PBEsol ΔSCF on r2SCAN+rVV10 geometries run on clean (0001) surface of ruthenium, Ti atom (in ClTi; bonded to Cl, and to 3 Ru of the surface) of the adsorbed product of the step TiCl2* → TiCl* + Cl* (earlier: TiCl4 dissociates at its bond to Cl, then the fragment gives Cl to the face), θ = 0.99 nm⁻² (remark: not checked against measurements; the product may have lower forms; less sure for a transition metal in a compound) finished: ΔBE(Ti 2p3/2) vs. Ti bonded to 4 Cl in gas-phase TiCl₄, after adding the work function Φ of the adsorbate-free surface = -5.22 eV
HSE06 on r2SCAN geometries run on amorphous ternary oxide containing gallium and zinc in a mole ratio of 1 to 2, O atom (bonded to 4 Zn; 3.12 Å from the defect) at an O vacancy (charge +2; the missing O was bonded to 1 Ga and 3 Zn; nearest metals Ga at 2.1 Å, Zn at 2.2 Å, Zn at 2.4 Å, Zn at 3.1 Å and Zn at 3.1 Å) (remark: such values missed their lab check; a learned potential made the glass) finished: C_Q (e²qQ/h) of ¹⁷O = 3.36 MHz
ωB97M-V//ωB97X-D3(BJ) run on gas-phase bond fission of ZrBr₃ yielding ZrBr₂ + Br (remark: not checked against measurements) finished: bond cleavage energy at 0 K = 4.48 eV
LAK on r2SCAN geometries run on reduced-density amorphous InGaZnO₄ (ρ = 5.53 g cm⁻³), Ga atom (bonded to 4 O; 3.95 Å from the defect) at an O vacancy holding two H (charge +2; as one H on metal and a hydroxyl; the missing O was bonded to 2 In and 1 Zn; nearest metals In at 2.1 Å, In at 2.1 Å, Zn at 2.6 Å, Zn at 3.6 Å and Zn at 3.6 Å) (remark: such values missed their lab check; a learned potential made the glass) finished: ⁷¹Ga quadrupolar coupling constant C_Q = -24.6 MHz
B3LYP-D4/C-PCM run on Ge-Ge bond cleavage by HF in the germanium cluster model Ge(GeH₃)(OH)₂-GeH₃ in water, 3 added explicit waters, c(etchant) = 1 mol/L, along the associative path (remark: this method missed its lab check; ωB97M-V's barriers for Ge and SiGe are far above those from measured etch rates) finished: Gibbs free energy rise ΔG (25 °C, between the two barrier-defining points of ωB97M-V) = 126.5 kJ mol⁻¹
scalar-relativistic MP2 run on neutral Cl atom interacting with a neutral Os atom in vacuum, lowest-energy state found, with respect to the isolated atoms (remark: not checked against measurements; lacks spin-orbit coupling, which matters here) finished: interatomic potential energy U(r) at r = 1 Å = 128.7 eV, interatomic potential energy U(r) at r = 1.1 Å = 79.45 eV, interatomic potential energy U(r) at r = 1.2 Å = 48.34 eV, interatomic potential energy U(r) at r = 1.3 Å = 28.96 eV, interatomic potential energy U(r) at r = 1.4 Å = 16.70 eV, interatomic potential energy U(r) at r = 1.5 Å = 8.973 eV
LC-ωPBE-D3(BJ)/SMD//B3LYP-D4 run on Si–Ge oxidation by H₂O₂(aq) in SiGe modeled as the Si(GeH₃)₂F-GeH₃ cluster, explicit solvation by 3 extra waters, 1 molar etchant, oxidation in more than one elementary step (remark: this method missed its lab check) finished: complexation free energy at 25 °C (reactant complex minus separated reactants) = 28.5 kJ mol⁻¹, ΔG(INT) vs. separated reactants (adduct, 25 °C) = 56.5 kJ mol⁻¹, relative free energy ΔG of transition state 2 (Ge–O formation with rupture of Si–Ge and O–O) at 25 °C with the separated reactants taken as zero = 108.3 kJ mol⁻¹, relative Gibbs energy of the post-reaction complex (25 °C, separated reactants as zero) = -415.6 kJ mol⁻¹
r2SCAN+rVV10 run on orthorhombic Pca2₁ HfO₂ with Ce on 12.5% of cation sites, the dopants ordered in consecutive neighbouring cation planes perpendicular to the polar phase's b axis, mechanically free Hf₂₈Ce₄O₆₄ cell, single-domain switching by way of Pbcm, oxygen traversing the cation layers finished: mean anion–cation relative displacement = 0.745 Å, Z* of an anion averaged over its travel = -2.05 e
PW6B95-D3(BJ)//ωB97X-D3(BJ) run on the product complex of the gas-phase abstraction TiF4 + H → TiF3 + HF, doublet (remark: not checked against measurements) finished: H_rel (298 K, separated reactants as zero) = -67.3 kJ mol⁻¹
HSE06 on r2SCAN+rVV10 geometries run on 2D GeS (monolayer, SnS prototype), under +2% biaxial strain, relaxed from a polar initial structure (remark: not checked against measurements) finished: computed energy gap = 2.53 eV
HSE06 on r2SCAN+rVV10 geometries run on Y/F co-substituted polar orthorhombic HfO₂, Y at 3.12% of the cation sublattice and F at 1.56% of the anion sublattice, 0 GPa, one Hf₃₁YO₆₃F quasirandom supercell, lowest of the unconstrained ferroelectric switching paths found, 32 formula units finished: computed energy gap (at the transition state) = 6.14 eV
HSE06 hybrid DFT run on cubic BN, Mgᵢ (remark: a lower state may be missing; this method missed its lab check on levels) finished: emission linewidth at 300 K for hole capture by the +1 charge state = 0.82 eV
ωB97M-V/SMD//B3LYP-D4 with 12 explicit outer waters and a learned potential's vibrations run on aqueous conversion of [Y(HO2)(H2O)6]²⁺ (dodecahedral, singlet, ligand bound by 1 O and 1 OH, protonated at coordinated O) to [Y(HO2)(H2O)7]²⁺ (dodecahedral, singlet, ligand bound by 1 O, protonated at O), balanced by liquid water; ligand, in any protonation state: peroxide (remark: not checked against measurements; unsure by about 10 kJ/mol) finished: change in standard Gibbs free energy at 25 °C = 16.0 kJ mol⁻¹
r2SCAN+rVV10 with HSE06 band edges run on α-GeSe [Pnma], Si on Se's site, in the growth that favours it most, with chemical potentials relative to the elements of -0.61 eV for Si and -0.45 eV for Se (remark: not checked against measurements) finished: ΔE_f(q = 0) with the Fermi energy at the VBM = 2.81 eV, ΔE_f(q = -1) with the Fermi energy at the VBM = 3.35 eV, ΔE_f(q = -2) with the Fermi energy at the VBM = 3.76 eV, defect formation energy E^f for a mid-gap Fermi level = 2.40 eV
r2SCAN + Landauer transport run on fcc-Rh(111)/C11b-MoSi₂(110) interface, bottom layer first, 3 lower to 1 upper surface cells, strain at most 1.6%, close-packed rows parallel (remark: this method missed its lab check on sharp joins of pure metals; an idealized interface; sensitive to the cell, as the crystal has few channels; it has moments that may be an artifact) finished: resistance–area product (RA) = 12.7 fΩ m², average probability that an electron coming from the lower Rh is reflected = 97.4 %, R̄ for electrons incident from the upper MoSi₂ = 49.8 %, Landauer conductance divided by cross-sectional area = 0.05790 ×10¹⁵ S/m²
r2SCAN+rVV10 run on amorphous SiO2 with 4.1 OH per nm², reaction O-H* + Ru(chd)(CO)3 → O-Ru(CO)3(chd·H)* (Ru(chd)(CO)3 = tricarbonyl(1,3-cyclohexadiene)ruthenium) at a full inhibitor layer of acetic acid (bound by AcOH + OH* → C2H3O2* + H2O; 3.4 per nm²), less one molecule per cell,, 1.45 nm² cell (remark: not checked against measurements; one patch of a glass that a learned potential made; the slab has a lower form) finished: reaction energy with the products still adsorbed, referenced to the separated reactants = -0.04 eV
r2SCAN+rVV10 run on AlN(101̄0) surface with each top-layer Al capped by one NH₂ and each top-layer N by one H, gain peak (mostly the antisymmetric N-H stretch of hydrogen-bonded NH2 bonded to Al) in the infrared difference spectrum (after less before, reacting groups only, field normal to the surface, 20 cm-1 line width) of the step N-H* + Hf(NMe2)4 → N-Hf(NMe2)3* + HNMe2, cell area 0.9 nm² (remark: noisy force constants; the product may have lower forms) finished: harmonic vibrational wavenumber ν̃ = 3543 cm⁻¹
transition-state theory on r2SCAN+rVV10 (no better than guessing on published processes) run on bare TiN(100) against amorphous SiO₂ terminated by 4.1 OH per nm², initial uptake of bis(ethylbenzene)molybdenum after the inhibitor aniline (100 Pa; a full layer wherever it stays), 10 Pa precursor partial pressure (remark: this method missed its lab check on sticking probabilities; first steps on ideal surfaces, not a film's selectivity; one patch of a glass that a learned potential made; the limits are for a further step that takes 1 s or no time; the slab has a lower form; this approach missed its lab check on selectivity; uptake on SiO2 is rough; uptake on TiN(100) may be too low) finished: lower bound of log10 of the TiN(100)-to-SiO₂ uptake-rate ratio at 150 °C = -43.7, lower bound of log10 of the TiN(100)-to-SiO₂ uptake-rate ratio at 250 °C = -35.4, lower bound of log10 of the TiN(100)-to-SiO₂ uptake-rate ratio at 350 °C = -29.7, upper limit of the base-10 logarithm of the uptake rate on TiN(100) relative to SiO₂ at 150 °C = -42.3, upper limit of the base-10 logarithm of the uptake rate on TiN(100) relative to SiO₂ at 250 °C = -31.6, upper limit of the base-10 logarithm of the uptake rate on TiN(100) relative to SiO₂ at 350 °C = -24.2
B2GP-PLYP-D3(BJ)//ωB97X-D3(BJ) run on gas-phase dissociative ionization e⁻ + HfMeCl3 → HfMeCl2⁺ + Cl + 2 e⁻ (remark: not checked against measurements) finished: thermodynamic threshold (T = 0 K) = 12.69 eV
rev-vdW-DF2 run on transition state for H diffusion into Co/Si-terminated CoSi(100), the most weakly bound atom of an adsorbed layer of 10.3 H atoms/nm² (8 per cell), with the others left on the surface, between its most stable site up to 2.15 Å deep and that 2.15 to 4.3 Å deep finished: smaller of the two hydrogen normal-mode frequencies transverse to the reaction path with the host immobilized = 956 cm⁻¹, H vibrational frequency (higher of two transverse modes, frozen lattice) = 2046 cm⁻¹
PBE0-D3(BJ)/SMD//B3LYP-D4 run on hydrolytic scission of the Si–N linkage of Si(OH)₃-N(SiH₃)₂, a molecular model of silicon nitride, facilitated by F⁻ in aqueous medium, 3 extra explicit H2O, [etchant] = 1 M, direct route, no adduct (remark: this method missed its lab check; the change with temperature is unreliable; ωB97M-V's Si-N barriers are far below those from measured etch rates) finished: log10 of the Eyring rate constant per bond (s⁻¹) at 80 °C and 1 M etchant = -3.3
harmonic transition-state theory on RPBE//rev-vdW-DF2 run on conversion of adsorbed NH₂ and adsorbed oxygen into adsorbed NH and adsorbed OH on Mo(321) finished: log10 of the forward rate constant in s⁻¹ at 200 °C, per site at unit coverages = 0.4, log10 of the forward rate constant in s⁻¹ at 300 °C, per site at unit coverages = 2.5, log10 of the forward rate constant in s⁻¹ at 400 °C, per site at unit coverages = 4.0, log10(k_rev/s⁻¹) at 300 °C, per site at unit coverages = 5.4
r2SCAN meta-GGA run on RuAl [Pm-3m], Ge on Al's site at the top of the slip by [001] on (110) (remark: this method probably overstates the magnetism) finished: m_Ge at the fault-plane nearest site = 0.00 Bohr magnetons, μ(Ge) far from the fault = 0.00 Bohr magnetons
RPBE + transition-state theory with r2SCAN vibrations run on TiSi [Pnma], interstitial Si (remark: the same calculation in r2SCAN missed its lab check on diffusion in compounds) finished: log10 of the defect diffusion coefficient along the b axis in cm²/s at 300 °C = -14.5
r2SCAN-D4//ωB97X-D3(BJ) run on gaseous OsI4, name: osmium tetraiodide (remark: not checked against measurements; the ion may have a lower form) finished: IE_ad = 7.79 eV
ωB97M-V/C-PCM//B3LYP-D4 run on Si-C bond-breaking step in wet etching of low-k SiCOH (modeled by the Si(OH)F₂-CH₃ cluster) by aqueous OH⁻, 3 added explicit waters, c(etchant) = 1 mol/L, along the associative path (remark: this method missed its lab check) finished: complexation free energy at 25 °C (reactant complex minus separated reactants) = -27.9 kJ mol⁻¹, relative Gibbs free energy of TS1 (Si-O bond forming and 2 H transfers, 25 °C, separated reactants set to zero) = 28.6 kJ mol⁻¹, ΔG(INT) vs. separated reactants (adduct, 25 °C) = -34.0 kJ mol⁻¹, ΔG‡ of TS2 for Si–C cleavage with 2 H transfers at 25 °C, measured from the separated reactants = 113.5 kJ mol⁻¹, relative Gibbs energy of the post-reaction complex (25 °C, separated reactants as zero) = -139.8 kJ mol⁻¹
RPBE on r2SCAN geometries run on fluorinated monoclinic HfO2(-111), with 18.3 F per nm², one impact of a neutral 5 eV F atom, incident along the normal, on a line that passes 1.14 Å from F 1.0 Å above the top and 1.30 Å from Hf 0.5 Å below the top, slab at 0 K (remark: not checked against measurements; one trajectory, not a mean) finished: lasting energy change (of the relaxed slab holding the F and whatever left it, at rest, over the untouched slab and the free projectile) = -0.60 eV
CCSD(T)//ωB97X-D3(BJ) run on electron-attachment-induced CO loss from gas-phase Pt(CO)₂(NH₃) giving Pt(CO)(NH₃)⁻ (remark: not checked against measurements) finished: thermodynamic threshold (T = 0 K) = -0.02 eV
r2SCAN + T-matrix and Boltzmann transport run on wurtzite ZnO [P6₃mc, No. 186], Cd_Zn, neutral defects, 1 × 10²⁰ cm⁻³, directionally averaged (remark: this method missed its lab check) finished: lattice thermal conductivity (T = 300 K, boundary mean free path Λ_b = 20 nm) = 9.69 W m⁻¹ K⁻¹, lattice thermal conductivity (T = 300 K, boundary mean free path Λ_b = 100 nm) = 17.2 W m⁻¹ K⁻¹, lattice thermal conductivity (T = 300 K, boundary mean free path Λ_b = 1000 nm) = 25.5 W m⁻¹ K⁻¹
ωB97X-D3(BJ) run on gaseous Ti(NMe2)(OH)2⁺, singlet, cation of: (dimethylamido)dihydroxotitanium finished: zero-point vibrational energy (ZPVE) = 2.976 eV
rev-vdW-DF2 run on SiI₂N(C(CH₃)(NCH(CH₃)₂))(CH(CH₃)₂)/NiSi₂(111) (Si-terminated) finished: net Bader charge of the adsorbate = -0.44 e, work-function difference between the surface with and without the adsorbate, one adsorbate per 1.54 nm² = -0.97 eV, upper end of the adsorbate's harmonic vibrational spectrum = 3122 cm⁻¹
r2SCAN+rVV10 run on single chromium adatom on an unsupported perfect monolayer of h-BN (remark: this method missed its lab check) finished: −ΔE_ads at the most stable site, relative to the free atom = 0.26 eV, relative energy of the permeation transition state (reference: isolated atom) = 5.78 eV, ΔE at the most stable site vs. bulk Cr = 3.49 eV, saddle-point energy for Cr permeation through the sheet, relative to bulk Cr = 9.53 eV